Simulation summary

At the rVV10 level, monoclinic Sn$_{3}$O$_{4}$ in No. 14 (under uniaxial strain of +1% in the [001] direction) shows a volume per atom of 17.3 Å^3/atom.

According to r2SCAN meta-GGA, rhombohedral MgZn$_{4}$SSe$_{4}$ in No. 160 (under 1.5 GPa pressure) has a relative change in volume ΔV/V$_{0}$ of -2.224 %.

According to vdW-DF, monoclinic ScSbO$_{4}$ in No. 13 (remark: doubtful) has a hole effective mass m$_{h}$* harmonically averaged over directions of 2.622 mₑ.

At the r2SCAN meta-GGA level, tetragonal Zr$_{5}$Pt$_{3}$ in No. 115 shows a volume per atom of 19.1 Å^3/atom.